Calculated properties

hydroxylated α-quartz SiO2(0001) (9.7 geminal silanols per nm²) with 6.3 OH per nm² exchanged for Cl, removal of one surface atom as SiCl4(g), 1.44 nm² cell | RPBE//r²SCAN+rVV10 (remark: not checked against measurements; an upper bound) | ΔE_rem (minimum over sites found, any ligands supplied by the surface) 2.52 eV
gas-phase dissociative ionization e⁻ + MoO(acac)2 → Mo(acac)2⁺ + O + 2 e⁻, acac: acetylacetonato | r²SCAN-D4//ωB97X-D3(BJ) (remark: not checked against measurements) | thermodynamic threshold (T = 0 K) 11.71 eV
reaction Ru(EtCp)2(g) + 14 NH3(g) → Ru(s) + 14 HCN(g) + 23 H2(g) | ωB97M(2) with measured sublimation enthalpies (remark: the same calculation in ωB97M-V missed its lab check) | 298 K reaction enthalpy 25.86 eV
bare TiN(100) surface, reaction Ru(dmbd)(CO)3 → Ru(dmbd)(CO)2* + CO* (Ru(dmbd)(CO)3 = tricarbonyl(2,3-dimethylbutadiene)ruthenium) at a full inhibitor layer of acetic acid (bound by AcOH → C2H3O2* + ½ H2; 5.6 per nm²), 1.78 nm² cell | rev-vdW-DF2//r²SCAN+rVV10 (remark: not checked against measurements; from a constrained structure, not a true saddle) | saddle-point energy relative to the isolated reactants 3.24 eV | E_TS(inhibited) − E_TS(uninhibited), each at its best site 3.81 eV